[N12] AuKRbAs (space group Ama2), Cd_{Au}, site fraction 1/8: computed largest E_g near the Fermi energy = 0.881 eV, computed HOMO-LUMO energy gap ΔE_HL = 0.000 eV
[HSE12s] Ni₅Ta (space group C2/m), (100)-oriented surface, 3.8 Å thick film: E_vac − E_F = 4.42 eV